Compound; Space group; experiment; Theory; Calculated E_gap [eV]
cubic VCo₂Si; Fm3̄m; -; HSE12s; 0.0
tetragonal YSc₂InC; P4/mmm; -; r2SCAN-L; 0.0
IrS2; R-3m; IrS2 (Pnma): optical gap 0.9 eV (298 K); r2SCAN+D3(BJ); 0.0
hexagonal TaNb₂MoS₈; P6̄m2; -; DFT (LDA); 0.0